Computed values

Task: estimate the r2SCAN-D4/SMD//B3LYP-D4 result for the aqueous cleavage of the Si-N bond of Si(NHSiH3)2F-NHSiH3 (a cluster model of silicon nitride) by water (helped by H3PO4) (3 further explicit waters, etchant at 1 mol/L, associative path) (remark: this method missed its lab check).
Answer: Gibbs energy of the seventh transition state relative to the separated reactants (Si-N breaks, 25 °C) 32.7 kJ/mol